Computed values

rhombohedral germanium telluride, Gd replacing Ge
functional: r2SCAN+rVV10
d<sub>min</sub>(Gd–Te), q = +1: 3.05 angstrom
magnitude of the Gd displacement from its lattice site for defect charge +1: 0.37 angstrom